Calculated properties

Calculations on the reaction PH3(g) → PH2* + H* (dissociative adsorption) at the two atoms of one dimer (bare Si and bare Si) on otherwise chlorine-covered silicon (001)-(2×1) surface (periodic surface cell, 2.36 nm²) with r2SCAN+rVV10 yield a formed P-Si bond length in the final state (FS) of 2.27 Å and a formed H-Si bond length in the final state (FS) of 1.49 Å.